First-principles data

Compound, Symmetry, System, Functional, Remark, "Orbital contribution to the transverse MR ratio (3-axis avg., B·λ = 100 T·nm) [%]", "Orbital contribution to the transverse MR ratio (3-axis avg., B·λ = 1000 T·nm) [%]", Three-axis-averaged longitudinal orbital magnetoresistance at Bλ = 100 T·nm [%], Three-axis-averaged longitudinal orbital magnetoresistance at Bλ = 1000 T·nm [%]
tetragonal Pd5TlP, P4/mmm, cell and coordinates from the r²SCAN meta-GGA, LAK + Boltzmann transport with a constant mean free path, not checked against measurements, 1.0, 37, 0.27, 9.2
orthorhombic Zr3As2, Pnma, "r²SCAN geometry, b < c < a setting", r2SCAN + Boltzmann transport with a constant mean free path, not checked against measurements, 5.3, 110, 2.4, 30
hexagonal LaGa2, P6/mmm, cell and coordinates from the r²SCAN meta-GGA, r2SCAN with spin–orbit coupling + Boltzmann transport with a constant mean free path, not checked against measurements; the lattice has imaginary phonons at 295 K in one or more functionals, 0.65, 25, 0.22, 12
CaCu5, P6/mmm, r2SCAN structure, PBEsol + Boltzmann transport with a constant mean free path, not checked against measurements, 3.1, 56, 1.5, 23
cubic PdAsSe, P2_13, cell and coordinates from the r²SCAN meta-GGA, r2SCAN + Boltzmann transport with a constant mean free path, not checked against measurements, 1.6, 44, 0.55, 13
tetragonal LaNi2Si2, I4/mmm, cell and coordinates from the r²SCAN meta-GGA, PBEsol + Boltzmann transport with a constant mean free path, not checked against measurements, 1.1, 20, 0.41, 7.9
NbPSe, Immm, "r2SCAN structure, axes a < b < c", r2SCAN with spin–orbit coupling + Boltzmann transport with a constant mean free path, not checked against measurements, 1.4, 48, 0.24, 6.9
orthorhombic NbNi3, Pmmn, "after r2SCAN structural relaxation, unit cell with a < c < b", r2SCAN + Boltzmann transport with a constant mean free path, not checked against measurements, 1.0, 33, 0.43, 11
Pd3Ga7, Im-3m, r2SCAN structure, r2SCAN with spin–orbit coupling + Boltzmann transport with a constant mean free path, not checked against measurements, 3.4, 64, 2.3, 36
Pt2Si, I4/mmm, r2SCAN structure, r2SCAN + Boltzmann transport with a constant mean free path, not checked against measurements, 0.81, 22, 0.28, 10
orthorhombic TiNi2Cu, Pmmn, "after r2SCAN structural relaxation, unit cell with a < c < b", r2SCAN + Boltzmann transport with a constant mean free path, not checked against measurements, 0.67, 26, 0.29, 7.5
hexagonal La3TiSb5, P6_3/mcm, cell and coordinates from the r²SCAN meta-GGA, LAK + Boltzmann transport with a constant mean free path, "not checked against measurements; without dispersion, so weakly bound layers or chains may lie too far apart", 3.4, 56, 2.3, 31
hexagonal HfIrSn, P-62m, cell and coordinates from the r²SCAN meta-GGA, PBEsol + Boltzmann transport with a constant mean free path, not checked against measurements, 0.77, 37, 0.33, 9.2
orthorhombic Rh5Ga2As, Pbam, "r2SCAN-relaxed structure, c < a < b", HSE06 + Boltzmann transport with a constant mean free path, not checked against measurements, 2.0, 50, 1.1, 24
molybdenum borosilicide T2 phase, -, cell and coordinates from the r²SCAN meta-GGA, PBEsol + Boltzmann transport with a constant mean free path, not checked against measurements, 4.6, 63, 2.5, 26
platinum cobalt oxide delafossite, -, cell and coordinates from the r²SCAN meta-GGA, PBEsol + Boltzmann transport with a constant mean free path, not checked against measurements, 1.1, 40, 0.11, 6.1
hexagonal Zr5GaSn3, P6_3/mcm, cell and coordinates from the r²SCAN meta-GGA, PBEsol + Boltzmann transport with a constant mean free path, not checked against measurements, 4.5, 89, 2.0, 29
tetragonal ZrCuSiAs, P4/nmm, cell and coordinates from the r²SCAN meta-GGA, HSE06 + Boltzmann transport with a constant mean free path, not checked against measurements, 2.8, 110, 1.6, 49
Zr5Al3C, P63/mcm, r2SCAN structure, LAK + Boltzmann transport with a constant mean free path, not checked against measurements, 2.6, 62, 1.4, 29
orthorhombic TaReSi, Ima2, "r2SCAN-relaxed structure, c < a < b", r2SCAN + Boltzmann transport with a constant mean free path, not checked against measurements, 1.4, 50, 0.34, 7.2
orthorhombic TaNi2TeSe, Pnma, "at the r2SCAN equilibrium geometry, lattice constants ordered b < a < c", r2SCAN + Boltzmann transport with a constant mean free path, "not checked against measurements; without dispersion, so weakly bound layers or chains may lie too far apart", 1.9, 46, 1.4, 17
cubic PdP3 (palladium triphosphide), Im-3, cell and coordinates from the r²SCAN meta-GGA, LAK + Boltzmann transport with a constant mean free path, not checked against measurements, 3.3, 73, 2.0, 32
orthorhombic Hf3Ni4Ge4, Immm, "crystal structure from r²SCAN, cell edges a, b, c in order of increasing length", LAK + Boltzmann transport with a constant mean free path, not checked against measurements, 2.1, 66, 0.59, 11
tetragonal Ca3Hg2, P4/mbm, cell and coordinates from the r²SCAN meta-GGA, LAK + Boltzmann transport with a constant mean free path, not checked against measurements, 4.7, 64, 2.0, 24
ScNiGe, Pnma, "r2SCAN structure, axes b < a < c", LAK + Boltzmann transport with a constant mean free path, not checked against measurements, 1.6, 33, 0.84, 17
hexagonal Y2Ni12P7, P-6, cell and coordinates from the r²SCAN meta-GGA, r2SCAN with spin–orbit coupling + Boltzmann transport with a constant mean free path, not checked against measurements, 2.3, 78, 1.1, 23
CrB-type YGe, Cmcm, "r2SCAN structure, axes c < a < b", PBEsol + Boltzmann transport with a constant mean free path, not checked against measurements, 1.0, 31, 0.51, 17
tetragonal LaCu2Ge2, I4/mmm, cell and coordinates from the r²SCAN meta-GGA, r2SCAN with spin–orbit coupling + Boltzmann transport with a constant mean free path, not checked against measurements, 0.96, 29, 0.56, 18
D022 TaNi3, I4/mmm, cell and coordinates from the r²SCAN meta-GGA, HSE06 + Boltzmann transport with a constant mean free path, not checked against measurements, 0.19, 12, 0.15, 10
A15 Mo3Ga, Pm-3n, r2SCAN structure, LAK + Boltzmann transport with a constant mean free path, not checked against measurements, 1.4, 31, 0.22, 2.6
rhombohedral Li2Si, R-3m, cell and coordinates from the r²SCAN meta-GGA, PBEsol + Boltzmann transport with a constant mean free path, not checked against measurements, 0.24, 18, 0.18, 12
CrB-type niobium monoboride, -, "r2SCAN-relaxed structure, c < a < b", LAK + Boltzmann transport with a constant mean free path, not checked against measurements, 1.3, 48, 0.87, 28